Computed values

When Y3Cu8Zn (R3m, no. 160) is calculated with DFT-r2SCAN, the calculated band gap is 0.00 eV.

We ran DFT-r2SCAN on Ti5Ir6Cu (Immm, no. 71) and found that its wavelength of the dip in reflectivity is 510 nm and its reflectivity at the bottom of the spectral dip is 55 %.